First-principles data

GeS2O8 (C2/m) | r2SCAN+rVV10 | me*: 0.87 mₑ
Ag2In2Se3S (C2) | r2SCAN+rVV10 | bulk modulus B: 37 GPa